CuPt3 (space group P4/mmm), (110) facet, 7.7 Å thick film by DFT-PBEsol → E_vac − E_F 5.5 eV
Co2RhMo (space group P3m1), (11-20) facet, 4.0 Å thick film by DFT-r2SCAN → E_vac − E_F 4.3 eV
AuMn2N (space group R-3m), (11-20) facet, 5.7 Å thick film by DFT-r2SCAN → E_vac − E_F 4.4 eV
Al5Pd2Zr (space group I4/mmm), (100) facet, 6.1 Å thick film by BEEF-vdW → E_vac − E_F 4.7 eV